Computed values

With HISS, we obtain for Ta2Ag9Ni [P4/mmm, no. 123] (at the lattice parameters of Ta2Pt9Ni) (remark: doubtful) a largest atomic spin magnetic moment of 1.644 μ_B.
Calculations on HfCrRuAl [F-43m, no. 216] (moments aligned in the same direction) with WC yield a largest atomic spin magnetic moment of 2.664 μ_B.
With r2SCAN, we obtain for CoIn2TiO6 [R3, no. 146] a largest atomic spin magnetic moment of 2.584 μ_B.
Calculations on CrSeBr [C2/m, no. 12] (moments aligned in the same direction) with GAM yield a largest atomic spin magnetic moment of 3.385 μ_B.